Computed values

## Zr3WN6 (Cmc21)
r2SCAN results
elastic constant C11: 385 GPa
elastic constant C12: 94.4 GPa
elastic constant C13: 105 GPa
elastic constant C22: 290 GPa
elastic constant C23: 107 GPa
elastic constant C33: 437 GPa